AlMe3 adsorbed on θ-TaN(0001), with a full layer of NH in the places of the next N, intact molecule, surface coverage 1.12 nm^-2 | rev-vdW-DF2 (remark: an idealized termination) | shortest Al_ads–N_surf bond distance: 2.08 Å